Simulation summary

With r2SCAN meta-GGA, we obtain for the SnTa$_8$ (01$\bar{1}$2) surface (R$\bar{3}$, No. 148) a work function of 3.9 eV.

With r2SCAN meta-GGA, we obtain for GeK$_{16}$Na$_{16}$O$_{48}$Te$_{15}$ (P3, No. 143) a heat of formation of -1.6 eV atom⁻¹.

With r2SCAN meta-GGA, we obtain for the γ-iron disilicide (111) surface a r²SCAN ΔE$_{ads}$(F) of -1.143 eV.

With r²SCAN+rVV10, we obtain for the (102) surface of BiZr2O2 (I4/mmm) a surface energy of 1.3 J/m².

With r2SCAN meta-GGA, we obtain for LuHfIr2 (P4/mmm) an incompressibility of 177 GPa.

Calculations on Ba6Zn2Ga (Fmmm) with r²SCAN+rVV10 yield a net spin moment of 0.0 Bohr magnetons per atom.

With r²SCAN+rVV10, for its lowest face, we obtain for germanium monoxide (P2$_1$2$_1$2$_1$, No. 19) a surface energy of 0.43 J/m² and an ionisation energy (IE) for this crystal face of 5.59 eV.

Calculations on MnO$_9$Sr$_3$Ti$_2$ (P$\bar{3}$m1, No. 164) with r2SCAN meta-GGA yield a net spin moment of 0.0 Bohr magnetons per atom.